Simulation summary

reaction Ru(CH2CHCH2)2(cod)* → Ru(CH2CHCH2)(CH2CHCH)(cod)* + H* on Ru(0001) precovered with 7.5 O per nm², 1.59 nm² cell, cod: 1,5-cyclooctadiene / r2SCAN+rVV10//rev-vdW-DF2 (remark: the same calculation in rev-vdW-DF2 missed its lab check on clean surfaces' barriers; any barrier to entering the layer is left out) / transition-state energy relative to the gas-phase reactant: -1.14 eV
HCHO(ads) → CH2(ads) + O(ads) on Mo(110) at a CO precoverage of 12.5 nm⁻², 1.12 nm² of surface per periodic cell / r2SCAN+rVV10//rev-vdW-DF2 (remark: the same calculation in rev-vdW-DF2 missed its lab check on clean surfaces' barriers; any barrier to entering the layer is left out) / transition-state energy relative to the gas-phase reactant: -0.54 eV
HCOOH* → COOH* + H* on Rh(211) with 1.7 hfac ligands per nm² preadsorbed, 1.78 nm² cell, hfac: hexafluoroacetylacetonate / RPBE//rev-vdW-DF2 (remark: the layer has a lower arrangement that the search missed; the search may have missed a lower arrangement of the layer; any barrier to entering the layer is left out; the saddle is mainly another motion than the bond's breaking) / transition-state energy relative to the gas-phase reactant: 0.31 eV
elementary step SiH3CH3* → SiH2CH3* + H* on the Si termination of TaSi2(10-12) at 9.2 nm⁻² Cl precoverage, 1.53 nm² of surface per periodic cell / rev-vdW-DF2 (remark: this method missed its lab check on clean surfaces' barriers; the layer has a lower arrangement that the search missed; the surface itself rearranges; the layer rearranges into a higher form than its reference, and a lower one may exist; may include a further rebuilding of the surface; the layer is metastable) / transition-state energy relative to the gas-phase reactant: 0.76 eV / E_TS(covered) − E_TS(clean), both relative to the gas phase: 1.52 eV
dissociation of Ir(CH2CHCH2)(CO)3* into Ir(CH2CHCH2)(CO)2* and CO* on the Ir(111) surface precovered with CO at 5.6 nm⁻², 1.61 nm² of surface per periodic cell / RPBE//rev-vdW-DF2 (remark: the barrier may be far too high, as the path may not begin at the reactant's lowest pose) / transition-state energy relative to the gas-phase reactant: 0.64 eV